compound	system	method	remark	energy required to remove the adatom from the surface to vacuum as a free atom [eV]
one W adatom on H/Ge(100)-(2×1) with H–Ge–Ge–H dimers	surface reaction allowed	r²SCAN+rVV10	this method missed its lab check; an atom lies within the surface; it reacts with the surface, and a lower structure may well be missing	5.07
a single Nb adatom on Si(111), with one CH3 on each top Si atom	unreacted with the surface	rev-vdW-DF2	the same calculation in r2SCAN+rVV10 missed its lab check; an atom lies within the surface; the program warned about an electronic state	3.27
single Bi adatom on θ-TaN(0001), with a full layer of NH in the places of the next N	not reacted with the substrate	DFT-PBEsol	the same calculation in r2SCAN+rVV10 missed its lab check; the intact adatom is only metastable; an idealized termination	0.79
single Co adatom on bare bixbyite In2O3(111)	surface reaction allowed	r²SCAN+rVV10	this method missed its lab check; it reacts with the surface, and a lower structure may well be missing	3.41